[mBEEF] hexagonal Zr4N2AsSb (space group P-6m2, hexagonal): E_f = -1.34 eV/atom
[r2SCAN+rVV10+SOC] tetragonal Ga4PAs2Sb (space group I-4, tetragonal) (remark: doubtful: it includes the strain energy of another functional's geometry): E_f = -0.37 eV/atom
[PBEsol] HfSiCSn (space group R3m): E_f = 0.50 eV/atom
[r²SCAN] cubic Sr3PbS4 (space group Pm-3m, cubic): E_f = -2.03 eV/atom
[HSE06] KAgZn3S2O2 (space group Cm): E_f = -0.94 eV/atom
[HSE06] tetragonal Ti4LiAg (space group P4/mmm, tetragonal) (remark: doubtful: it includes the strain energy of another functional's geometry): E_f = 0.06 eV/atom
[rVV10] monoclinic CuSbS4 (space group C2/c, monoclinic): E_f = -0.04 eV/atom
[HSE06] tetragonal InPtAl5 (space group P4/mmm, tetragonal) (remark: doubtful: it includes the strain energy of another functional's geometry): E_f = -0.29 eV/atom
[HSE06] BaMgH2O2At2 (space group Cm): E_f = -1.79 eV/atom
[HSE06] orthorhombic MgInNO (space group Pmc21, orthorhombic): E_f = -1.13 eV/atom
[LDA] hexagonal BaCuBi (space group P-6m2, hexagonal): E_f = -0.56 eV/atom
[MACE-MPA-0 (machine-learned potential)] hexagonal NbAgRu (space group P63/mmc, hexagonal): E_f = 0.35 eV/atom
[r²SCAN] orthorhombic InAl3P2Sb2 (space group Cmm2, orthorhombic): E_f = -0.38 eV/atom
[r2SCAN+SOC] Mg6Rh2Pd (space group P-3m1): E_f = -0.43 eV/atom
[PET-OMAD-S (machine-learned potential)] tetragonal Na2InAlS4 (space group I-4, tetragonal): E_f = -1.04 eV/atom
[optB88-vdW] Fe3Cu3Sb2As (space group P-6) (remark: not the ground state; doubtful: it includes the strain energy of another functional's geometry): E_f = 0.30 eV/atom
[AM05] orthorhombic Ba2Ag3Ga (space group Pmm2, orthorhombic): E_f = -0.26 eV/atom
[PBEsol] orthorhombic Ga2BiAsO8 (space group Cmmm, orthorhombic): E_f = -1.39 eV/atom
[HSE06] Ta2FeCoCu4 (space group Cmmm): E_f = 0.33 eV/atom
[SevenNet-0 (machine-learned potential)] monoclinic LuNbO4 (space group P21/c, monoclinic): E_f = -3.09 eV/atom
[PBEsol] tetragonal Sc2AgZn (space group P4/mmm, tetragonal): E_f = -0.35 eV/atom
[r²SCAN] tetragonal NiTaO4 (space group I-4m2, tetragonal) (remark: doubtful: a missing or small moment may come from starting with too little spin, or none): E_f = -2.10 eV/atom
[LDA] YGa2Ge2 (space group P-3m1) (remark: doubtful: it includes the strain energy of another functional's geometry): E_f = -0.38 eV/atom
[rVV10] orthorhombic YScIn2N4 (space group Cmmm, orthorhombic) (remark: doubtful: it includes the strain energy of another functional's geometry): E_f = -0.79 eV/atom
[r²SCAN] RhCu3 (space group Cmmm): E_f = 0.03 eV/atom
[r2SCAN+rVV10+SOC] cubic Zr2MoRu (space group Fm-3m, cubic): E_f = -0.29 eV/atom
[r²SCAN] monoclinic Cu3Al2NiO6 (space group C2/m, monoclinic): E_f = -1.84 eV/atom
[r²SCAN] orthorhombic NiAsSe (space group Pmn21, orthorhombic): E_f = -0.32 eV/atom
[HSE06] InAlTe2 (space group Cm): E_f = -0.46 eV/atom
[PBEsol+D3(BJ)] alpha-MgCl2 (space group R-3m, rhombohedral): E_f = -2.03 eV/atom [lab value: formation enthalpy = -642 kJ/mol, or -2.22 eV/atom (standard enthalpy, from Born-Haber cycle data)]
[mBEEF] rhombohedral Sn5Ge3Si2 (space group R3m, rhombohedral) (remark: doubtful: it includes the strain energy of another functional's geometry): E_f = 0.17 eV/atom
[optB88-vdW] trigonal SnZrSSe3 (space group P3m1, trigonal): E_f = -0.90 eV/atom